Rh2Sn (Pnma), (110) surface plane, film thickness 10.0 Å by BEEF-vdW -> work function 4.66 eV
Nb2O2F3 (C2/c), S substitutional on O, 1 of 8 replaced by DFT (r2SCAN) -> density of states within about 0.4 eV of the Fermi level 0.299 states/eV per atom